With r2SCAN meta-GGA, we obtain for interstitial H near the interface of SiO2 on relaxed Si0.25Ge0.75(001) (in the Si0.25Ge0.75, 1.8 Å from interface 2, relaxed at charge +1 with bonds to 1 Ge + 1 Si and at charge -1 with bonds to 1 Si) (remark: one site in one model; shallow levels aren't counted) a stable charge across the gap of Si0.25Ge0.75 of -1 e.